DFT results

Formula & Symmetry & System & Method & Remark & Result \\
\hline
low-density amorphous InGaZnO$_4$ (5.24 g/cm³) & - & O atom (bonded to 2 In and 2 Zn; 3.51 Å from the defect) at interstitial H (charge -1; as a hydroxyl; nearest metals In at 2.6 Å, Zn at 2.6 Å, Ga at 3.0 Å, Ga at 3.0 Å and Ga at 3.1 Å) & r2SCAN meta-GGA & not checked against measurements; a learned potential made the glass; metals trap two of the electrons, and in HSE06 such forms are almost never as stable as charge +1; without the cell's charged background, about 0.2 eV higher per unit of positive charge; with the core hole its sign may differ & initial-state contribution to the O 1s binding energy shift from the average over O atoms in the defect-free film -0.04 eV; initial-state oxygen 1s core-electron binding energy minus that of the same atom without the defect 0.27 eV \\
zinc-blende GaAs & F-43m & Cu on Ga's site, charge -2, no free-carrier scattering, 1e20 defects/cm³ & PBEsol (partly with r2SCAN force constants) + T-matrix and Boltzmann transport & the same calculation in r2SCAN missed its lab check on dopants that give free carriers; the defect's scattering is probably a little low; the change in the bonds probably reaches beyond the atoms calculated & ⟨τ$_{ph}$-def⁻¹⟩ at 0.5 THz 0.013 ns⁻¹; ⟨τ$_{ph}$-def⁻¹⟩ at 1 THz 0.28 ns⁻¹; ⟨τ$_{ph}$-def⁻¹⟩ at 1.5 THz 3.1 ns⁻¹; ⟨τ$_{ph}$-def⁻¹⟩ at 2 THz 13 ns⁻¹; ⟨τ$_{ph}$-def⁻¹⟩ at 3 THz 31 ns⁻¹; ⟨τ$_{ph}$-def⁻¹⟩ at 4 THz 1.9 ns⁻¹ \\
bare Ir(111) slab & - & surface Ir atom (bonded to 9 Ir, and to O of the adsorbate; level with the adsorbate-free surface's top heavy atom) beside intact adsorbed MeOH, surface coverage 0.98 nm⁻² & r2SCAN ΔSCF on r2SCAN+rVV10 geometries & - & Ir 4f7/2 BE (vs. E$_F$, one-point calibration to experiment) 60.66 eV; iridium 4f7/2 core-electron binding energy shift (ΔCEBE) from the same level in the substrate -0.15 eV; initial-state part of BE(Ir 4f7/2) − BE(substrate Ir 4f7/2) -0.16 eV; final-state contribution to the Ir 4f7/2 core-level shift relative to the substrate peak 0.01 eV \\
α-aluminium fluoride & - & point defect Si$_{Al}$ & DD-RSH-CAM & the host's gap may be too wide; this method missed its lab check & transition level ε(-1/+1) measured from the VBM 12.60 eV; transition level ε(-1/+1) measured down from the CBM 2.92 eV \\
α-quartz silicon dioxide & No. 154 & point defect Ag$_{Si}$, charge 0, spin 1/2, about C2 symmetry, nucleus: Si with 4 O at 1.60 to 1.62 Å, 3.6 Å from the atom with the most spin, mean of 2 alike & PBEsol on HSE06 geometries & HSE06, which gave the structure, may spread the hole too far; the isotropic part lacks core polarization & isotropic HFCC of ²⁹Si -5.18 MHz; ²⁹Si anisotropic HFCC A$_{aniso}$ (A∥ = A$_{iso}$ + 2A_aniso) -0.61 MHz \\
adsorbate-free amorphous HfO$_2$ & - & MoO2Cl2 adsorbed, surface cell area 1.19 nm² & r2SCAN+rVV10 & one patch of a glass that a learned potential made & shortest distance from the molecule's Mo to the surface's O 1.87 Å; shortest distance from the molecule's O to the surface's Hf 2.09 Å; shortest distance from the molecule's Cl to the surface's Hf 2.61 Å; maximum Mo-Cl bond elongation upon adsorption 15 %; net charge of the adsorbed molecule by Bader charge analysis -0.23 e \\
B1 titanium monocarbide & - & point defect Ru$_{Ti}$ & DFT (PBEsol) & not checked against measurements & one third of the trace of the isotropic elastic dipole tensor, Tr(P)/3 (positive if the defect expands the lattice) -2.2 eV \\
initially bare Cu(111), then modified (added Cl: 1.5 per nm²) & - & recoil ejection of CuCl from the surface, kick along the outward normal to the group CuCl as a whole with ligands that it shared with its neighbours, which has 9 Cu-Cu and 2 Cl-Cu bonds to the surface and whose Cu lies 1.84 Å below the highest atom, 0.66 nm² cell at 0 K, one trajectory after a recoil of 4.85 eV & r2SCAN molecular dynamics & - & ΔPE at 199.4 fs 4.29 eV \\